Within transition-state theory on ωB97M-V//r2SCAN+rVV10, MoO2Cl2 adsorbed on a full inhibitor layer of methanesulfonic acid (bound by MeSO3H + OH* → CH3SO3* + H2O; 3.6 per nm²), less one molecule per cell, on a-Al2O3 (7.2 OH/nm²) (1.11 nm² surface unit cell, gas-phase pressure of 10 Pa) (remark: not checked against measurements; one patch of a glass that a learned potential made; the slab has a lower form; with estimated vibrations) is found to have a log10 θeq of the intact molecule at 400 °C, neglecting reactions of -4.3.

MoCl5 adsorbed on a full inhibitor layer of benzenethiol (bound by PhSH + NH2* → C6H5S* + NH3; 3.4 per nm²), less one molecule per cell, on a-Si3N4 with 4.3 NH2/nm² and 4.3 NH/nm² (1.16 nm² surface unit cell, gas-phase pressure of 10 Pa) was studied in transition-state theory on rev-vdW-DF2//r2SCAN+rVV10 (remark: not checked against measurements; one patch of a glass that a learned potential made; the slab has a lower form; with estimated vibrations), where its log10 θeq of the intact molecule at 400 °C, neglecting reactions equals -7.0.

MoO2Cl2 adsorbed on a full inhibitor layer of (dimethylamino)trimethylsilane (bound by SiMe3(NMe2) → SiC5H14N* + ½ H2; 2.0 per nm²) on bare molybdenum(110) (1.54 nm² surface unit cell, gas-phase pressure of 10 Pa) was studied in transition-state theory on rev-vdW-DF2//r2SCAN+rVV10 (remark: not checked against measurements; with estimated vibrations), where its log10 θeq of the intact molecule at 400 °C, neglecting reactions equals -3.6.

TiCl4 adsorbed on non-crystalline RuO2 skin on Ru(0001) carrying 3.8 OH groups per nm² (native oxide of ruthenium, modelled) (1.57 nm² surface unit cell, gas-phase pressure of 10 Pa) was studied in transition-state theory on rev-vdW-DF2//r2SCAN+rVV10 (remark: not checked against measurements; a structure isn't fully relaxed; its electronic state is in doubt; one patch of a glass that a learned potential made; the reference surface relaxed to a lower form), where its log10 θeq of the intact molecule at 250 °C, neglecting reactions equals 0.0.